Simulation summary

bare WC(0001), ending in W versus methylated amorphous SiO2 (a model of SiOCH), with 2.8 Si-CH3 and 1.4 OH per nm², initial uptake of bis(ethylcyclopentadienyl)ruthenium after the inhibitor aniline (100 Pa; a full layer wherever it stays), p_precursor = 10 Pa
functional: transition-state theory on r²SCAN+rVV10 (no better than guessing on published processes)
remark: this method missed its lab check on sticking probabilities; first steps on ideal surfaces, not a film's selectivity; one patch of a glass that a learned potential made; the limits are for a further step that takes 1 s or no time; the slab may have a lower form; this approach missed its lab check on selectivity; uptake on SiOCH is rough; uptake on WC(0001) may be too high
lower limit of log10 of the uptake rate on WC(0001) over that on SiOCH (150 °C): 10.7
upper limit of log10 of the uptake rate on WC(0001) over that on SiOCH (150 °C): 14.6